First-principles data

compound & symmetry & method & result \\
\hline
NbW4Si10 & I4/mmm, No. 139 & r2SCAN meta-GGA & D(EF) 0.15 per eV per atom \\
RbMoF6 & Immm, No. 71 & r2SCAN+U & magnetic moment 0.12 μB/atom \\
CsK2CeBr8 & P2/m & r2SCAN+rVV10 & imaginary part of the interband dielectric function at 0.5 eV 0.14; imaginary part of the interband dielectric function at 0.75 eV 0.05; imaginary part of the interband dielectric function at 1 eV 0.02; imaginary part of the interband dielectric function at 1.25 eV 0.01; imaginary part of the interband dielectric function at 1.5 eV 0.04; imaginary part of the interband dielectric function at 2 eV 1.9 \\
Ca2Mg3Au2Ga & Cm, No. 8 & r2SCAN meta-GGA & cell volume per atom 22.7 Å3/atom \\
Ag2Sn2Te3 & P21/c & r2SCAN+rVV10 & C46 -3.9 GPa \\
Ni6ZnAl & P-6m2, No. 187 & r2SCAN meta-GGA & perceptual lightness L* 85; redness (a*) 0.00; CIELAB yellow-blue coordinate b* 5; CIE 1976 a,b chroma 5 \\
BaFeO2Br & C2/m & r2SCAN+U shifted to the HSE06 gap & long-wavelength limit of the optical refractive index n∞ 1.90; high-frequency dielectric constant ε∞ 3.61; index of refraction at 589 nm 1.96; Δn(λ → ∞) 0.112; optical anisotropy Δn (589 nm) 0.138; Vd 21 \\
Sr8PdPtAu2 & P2/m & r2SCAN meta-GGA & worst-axis resistivity scaling figure of merit ρ0 × λ 49.2 ×10⁻¹⁶ Ω m² \\
C12H8CoN4O2 & P2_1/c, No. 14 & r2SCAN+rVV10 & C11 80.3 GPa; C12 24.0 GPa; C13 34.2 GPa; C22 41.6 GPa; C23 34.1 GPa; C33 47.7 GPa \\
ZnInSnS4 & Imma, No. 74 & r2SCAN meta-GGA & absorption cross section per unit volume of a small sphere in water from 400 to 700 nm 3.5 μm²/μm³; absorption cross section per unit volume of a small sphere in water from 700 to 1350 nm 3.2 μm²/μm³ \\
RaIrF6 & R-3, No. 148 & r2SCAN meta-GGA & mean Bader effective charge QB of Ra 1.82 e; mean Bader effective charge QB of Ir 2.16 e; mean Bader effective charge QB of F -0.66 e \\
Nb3PN & Cmcm, No. 63 & r2SCAN meta-GGA & mean Nb Bader volume 13.8 Å^3; mean P Bader volume 17.4 Å^3; mean N Bader volume 10.3 Å^3 \\
PbCr3S5 & C2/m, No. 12 & r2SCAN meta-GGA & magnetic moment 0.02 μB/atom \\
BaMg5In7 & Imm2, No. 44 & r2SCAN meta-GGA & unscreened free-carrier plasma energy ħω_p 4.92 eV; lowest unscreened intraband plasma energy over electric-field directions 4.69 eV; lowest bulk plasmon energy 10.93 eV; plasmonic quality factor −ε1/ε2 at 633 nm 0.65; solar absorptivity of the opaque material 23 %; visible light transmittance of a 10 nm film 14 % \\
InRuI6 & C2 & r2SCAN+rVV10 & normalized first moment of the occupied I 5p projected density of states about the VBM -2.35 eV \\
SmTbGeCl2 & P3m1, No. 156 & r2SCAN+rVV10 & mh* (ab plane) 0.68 m_e; m*h,∥c 13 m_e \\
CaZrIrO6 & P-31c, No. 163 & r2SCAN meta-GGA & separation of the two highest valence bands in the VBM spin channel 0.00 eV \\
C6H4BrNO2 & P2_1/c, No. 14 & r2SCAN+rVV10 & H–O nearest-neighbor distance 1.02 Å; C–H nearest-neighbor distance 1.08 Å; C–O nearest-neighbor distance 1.22 Å; C–N nearest-neighbor distance 1.33 Å; dNN(C–C) 1.38 Å; C–Br nearest-neighbor distance 1.89 Å \\
La2PdZn & P2_1/m, No. 11 & r2SCAN meta-GGA & real part of the dielectric function at 633 nm -7.0; absorptive part ε2 of the complex permittivity for 633 nm light 12 \\
Ag2ClF2 & Fddd, No. 70 & r2SCAN meta-GGA & E_form -1.04 eV per atom \\
RbCeScCl6 & C2/c, No. 15 & r2SCAN+U & unsigned quadrupole coupling constant (QCC) of Sc 17.9 MHz; position of the highest-frequency peak in the scandium NQR spectrum 3.83 MHz \\
ZnMnTa2O8 & C2, No. 5 & r2SCAN+U & magnetic moment 0.25 μB/atom \\
CsCeCrO4 & Imma, No. 74 & HSE06 hybrid DFT & size of the largest magnetic moment inside any chromium atomic sphere 2.54 μB \\
LaPrBr5 & P21/m & r2SCAN+rVV10 & me* (DOS) 2.9 m_e; conduction-band effective DOS at 300 K 1.2e+20 cm⁻³; energy separation to the next conduction band of the same spin 0.01 eV; hole mass 12 m_e; mdh* 9.6 m_e; effective DOS Nv (T = 300 K) 7.5e+20 cm⁻³ \\